Computed values

When O₁₂Sc₆W [R3̄, No. 148] is calculated with r²SCAN, the average volume per atom is 14.7 A^3/atom.

When AlLiRuSi [F4̄3m, No. 216] is calculated with r²SCAN, the crystal density is 5.32 g/cc, the cohesive energy (E_coh) is 4.47 eV atom⁻¹ and the DOS at the Fermi level is 0.607 per eV per atom.